When Mo2FeB2 (space group P4/mbm) (+0.8% biaxial strain in the (110) plane) is calculated with WC, the magnetic moment is 0.37 μB per atom. When Co2In (space group C2/m) is calculated with PBEsol+SOC, the electronic density of states near the Fermi level (within about 0.2 eV) is 1.086 states/eV per atom, the maximum local spin moment is 1.578 μB and the largest magnitude of the atomic orbital moment μL is 0.079 μB. When IrNi2Cu2Al5 (space group P4mm) is calculated with PET-OMat-S (machine-learned potential), the frequency of the lowest Γ-point optical mode (negative values denote imaginary frequencies) is 69.82 cm⁻¹. We ran HSE12 on Al6Sn5 (space group R-3c) and found that its calculated bandgap is 0.59 eV. We ran r²SCAN on HfSn3S7Se (space group R3m) and found that its formation enthalpy is -0.77 eV per atom. When In2GaP2As (space group Cm) is calculated with r²SCAN, the aggregate compressional wave velocity VP is 4.947 km/s, the vt (polycrystal) is 2.783 km/s and the ΘD (elastic) is 316.8 K. We ran PET-OMat-S (machine-learned potential) on MoRu4Co3 (space group Cmm2) and found that its formation enthalpy is 0.08 eV per atom. When LaGe2BiO6 (space group R-3m) is calculated with DFT-LDA, the CBM effective mass is 0.59 mₑ. When CsKNa2Cd4P4 (space group I4mm) is calculated with PET-OMAD-S (machine-learned potential), the C44 is 9.02 GPa, the Poisson's ratio from the Hill-averaged bulk and shear moduli is 0.248, the aggregate compressional wave velocity VP is 2.983 km/s, the vt (polycrystal) is 1.727 km/s and the ΘD (elastic) is 193.8 K. When ZnGa2O4 (space group Cmcm) is calculated with DFT-LDA (remark: doubtful: it includes the strain energy of another functional's geometry), the formation enthalpy is -2.04 eV per atom. We ran LDA (VWN) on HgSnSeTe (space group Amm2) and found that its calculated bandgap is 0.00 eV. When Ir3CuAl4 (space group I4/mmm) (I4/mmm order with 42% unlike pairs) is calculated with TASK, the electronic density of states near the Fermi level (within about 0.4 eV) is 0.221 states/eV per atom.